First-principles data

The (110) surface of MgRhPdZn (space group F-43m) (6.4 Å film) was studied in DFT-r2SCAN, where its electronic density of states near the Fermi level (within about 0.2 eV) equals 0.383 states/eV per atom.
The (100) surface of BaPt2Al2 (space group P4/nmm) (6.6 Å film) was studied in HSE03+SOC (remark: doubtful), where its electronic density of states near the Fermi level (within about 0.2 eV) equals 0.343 states/eV per atom.
The (112̄0) surface of Ag2 La1 Zn1 (space group R3̄m) (11.4 Å thin film) was studied in r2SCAN+D4, where its electronic density of states near the Fermi level (within about 0.2 eV) equals 0.779 states/eV per atom.
The (110) surface of BaZn (space group Pm-3m) (5.6 Å film) was studied in vdW-DF3-opt1, where its electronic density of states near the Fermi level (within about 0.2 eV) equals 1.303 states/eV per atom.
Within DFT-HSE06, a (100)-oriented film of Au3 Ba1 Ge1 (film thickness ~12 Å, plane indexed on the ordered lattice) is found to have an electronic density of states near the Fermi level (within about 0.2 eV) of 0.350 states/eV per atom.
The (010) surface of Au1 Sc1 Y2 (space group Imm2) (12.7 Å thin film) was studied in LDA (VWN), where its electronic density of states near the Fermi level (within about 0.2 eV) equals 1.559 states/eV per atom.
The (110) surface of Al1 Nb1 Ni2 (space group P4/mmm) (9.8 Å thin film) was studied in DFT-HSE06, where its electronic density of states near the Fermi level (within about 0.2 eV) equals 0.470 states/eV per atom.
Within BEEF-vdW, the (100) surface of Nb1 W8 (space group I4/mmm) (19.0 Å thin film) is found to have an electronic density of states near the Fermi level (within about 0.2 eV) of 0.603 states/eV per atom.
ZrBi (space group P4/nmm) was studied in DFT (LDA), where its electronic density of states near the Fermi level (within about 0.2 eV) equals 0.583 states/eV per atom and its mean carrier speed at the Fermi energy equals 5.026 10⁵ m/s.
The (001) surface of In1 La1 Sc1 (space group P4/nmm) (7.8 Å thin film) was studied in r2SCAN+SOC (remark: doubtful), where its electronic density of states near the Fermi level (within about 0.2 eV) equals 1.250 states/eV per atom.
Within HISS, Ag1 Au2 Rh1 Sc4 (space group R3̄m) is found to have an electronic density of states near the Fermi level (within about 0.2 eV) of 0.448 states/eV per atom.
Nb4B2SnS (space group P-6m2) was studied in DFT-r2SCAN, where its electronic density of states near the Fermi level (within about 0.2 eV) equals 0.376 states/eV per atom.
A (0001)-oriented film of Mo1 Pd3 Pt3 (film thickness ~9 Å, plane indexed on the ordered lattice) was studied in BEEF-vdW, where its electronic density of states near the Fermi level (within about 0.2 eV) equals 0.891 states/eV per atom.
Within MGGAC, the (10-11) surface of LaC8 (space group P6/mmm) (6.3 Å film) is found to have an electronic density of states near the Fermi level (within about 0.2 eV) of 0.150 states/eV per atom.
Within DFT-r2SCAN, As2 Ba1 Cu1 Mg1 (space group I4̄m2) is found to have an electronic density of states near the Fermi level (within about 0.2 eV) of 0.488 states/eV per atom.
Within DFT-PBEsol, the (110) surface of Mo1 Nb3 W2 (space group P4mm) (6.8 Å thin film) is found to have an electronic density of states near the Fermi level (within about 0.2 eV) of 1.113 states/eV per atom.